With rev-vdW-DF2, we obtain for ScIn2Te4 (R-3m, no. 166) a volume of 34 Å^3/atom.